Computed values

Calculations on RbFe2As2 (I4/mmm) with r²SCAN+rVV10 yield a volume magnetization μ0M of 0.00 T and a spin polarization ratio at the Fermi energy (absolute value) of 0.0 %. Calculations on tetradymite-type Sb2Te2Se with DFT (PBE) yield an E_form of -0.19 eV atom⁻¹.